Simulation summary

SevenNet-0 (machine-learned potential) run on Sr2HfTiO6 in Pmm2 finished: volume per atom = 13.4 Å³ per atom
revPBE run on rhombohedral bismuth iron aluminum oxide BiFe2AlO6 in R3, -2.4% biaxial strain in the (0001) plane finished: total magnetic moment per atom = 0.00 μB per atom